{"formula": "BSiGeP", "sg": "Cc", "xc": "r2SCAN+SOC", "remark": "doubtful: it includes the strain energy of another functional's geometry", "alloy formation enthalpy from the I-42d parent compounds BSi2P and BGe2P [meV per atom]": 0.734}